Calculated properties

When a tin dopant on a phosphorus site (Sn(P)) (next to 4 In) in In₃Ga₄P₄As₃ (R3m) (1/12 substitution) is calculated with LDA (remark: doubtful: the moment doesn't fit the electron count, so bands are partly filled on this k-mesh), the net magnetic moment of the simulation cell (spin only) is 0.553 μ_B and the largest single-site spin moment (m_max) is 0.146 μ_B.

We ran r2SCAN on a lead dopant on an aluminum site (Pb(Al)) in LiZn₂AlO₄ (I4̄2m) (1/5 substitution) and found that its net magnetic moment of the simulation cell (spin only) is 1 μ_B and its largest single-site spin moment (m_max) is 0.168 μ_B.

When Ge substituting for Zn in chalcopyrite ZnSiAs2 (I-42d) (6.25% Ge) is calculated with PBEsol (remark: doubtful), the net magnetic moment of the simulation cell (spin only) is 0.242 μ_B and the largest single-site spin moment (m_max) is 0.032 μ_B.

We ran optPBE-vdW on a lithium dopant on a silicon site (Li(Si)) in SiO₂ (I4̄2d) (with 25% lithium) and found that its net magnetic moment of the simulation cell (spin only) is 3 μ_B and its largest single-site spin moment (m_max) is 0.589 μ_B.

When the neutral strontium self-interstitial (Srᵢ) in SrCrF₄ (I4/mcm) (supercell size: 24 atoms) is calculated with AM05+U, the net magnetic moment of the simulation cell (spin only) is 18 μ_B and the largest single-site spin moment (m_max) is 4.503 μ_B.

When a rhenium dopant on a magnesium site (Re(Mg)) in MgO₂ (Pa3̄) (1/8 substitution) is calculated with HSE06, the net magnetic moment of the simulation cell (spin only) is 1 μ_B and the largest single-site spin moment (m_max) is 0.572 μ_B.

We ran TM on Mn substituting for Al in B2 RuAl (Pm-3m) (1 in 16) (remark: doubtful) and found that its net magnetic moment of the simulation cell (spin only) is 2.298 μ_B.

When a tin dopant on an antimony site (Sn(Sb)) in Nb₃Sb₂Te₅ (I4̄3m) (1/8 substitution) is calculated with r²SCAN+rVV10, the net magnetic moment of the simulation cell (spin only) is 1 μ_B and the largest single-site spin moment (m_max) is 0.169 μ_B.

We ran PBEsol+SOC on Sb substituting for Be in wurtzite BeO (P63mc) (1 in 24) and found that its net magnetic moment of the simulation cell (spin only) is 0.978 μ_B, its largest single-site spin moment (m_max) is 0.277 μ_B and its magnitude of the largest atomic orbital magnetic moment is 0.235 μ_B.

We ran N12 on a neutral missing tin atom (V(Sn)) in Zn₃Sn₂O₇ (Cmc2₁) (supercell size: 48 atoms) and found that its net magnetic moment of the simulation cell (spin only) is 3.998 μ_B and its largest single-site spin moment (m_max) is 0.613 μ_B.

We ran PBEsol+D3(BJ) on a zinc dopant on a gallium site (Zn(Ga)) (next to 1 N) in Ga₃AlNP₃ (P3m1) (1/12 substitution) (remark: doubtful: the moment doesn't fit the electron count, so bands are partly filled on this k-mesh) and found that its net magnetic moment of the simulation cell (spin only) is 0.571 μ_B and its largest single-site spin moment (m_max) is 0.052 μ_B.

We ran r2SCAN on Rh substituting for Ge in thortveitite-type In2Ge2O7 (C2/m) (1 in 8) and found that its net magnetic moment of the simulation cell (spin only) is 1 μ_B and its largest single-site spin moment (m_max) is 0.521 μ_B.

When a gallium dopant on a germanium site (Ga(Ge)) (site 2 of 2) in ordered Hf₀.₅Zr₀.₅GeO₄ (Pm) (1/8 substitution) is calculated with PBE0 (remark: doubtful), the net magnetic moment of the simulation cell (spin only) is 0.500 μ_B and the largest single-site spin moment (m_max) is 0.080 μ_B.

We ran PBEsol on an indium dopant on a magnesium site (In(Mg)) in MgZn₂S₂Se (Cm) (1/6 substitution) (remark: doubtful: the cell isn't fully relaxed) and found that its net magnetic moment of the simulation cell (spin only) is 0.889 μ_B and its largest single-site spin moment (m_max) is 0.194 μ_B.

When a potassium dopant on a mercury site (K(Hg)) (site 2 of 2) in Hg₂Mo₂O₇ (P1̄) (1/8 substitution) is calculated with LDA, the net magnetic moment of the simulation cell (spin only) is 1 μ_B and the largest single-site spin moment (m_max) is 0.538 μ_B.

When As substituting for S (next to 1 In, 2 Mg and 1 Sc) in MgScInS4 (Imma) (1 in 16) is calculated with PBEsol+SOC (remark: doubtful), the net magnetic moment of the simulation cell (spin only) is 0.320 μ_B, the largest single-site spin moment (m_max) is 0.101 μ_B and the magnitude of the largest atomic orbital magnetic moment is 0.005 μ_B.